Calculated properties

With DFT-r2SCAN, we obtain for InAg2PdCo (P3m1, trigonal) (+2.4% biaxial strain parallel to (0001)) a lowest optical phonon at the zone centre (negative if imaginary) of 82.11 cm⁻¹.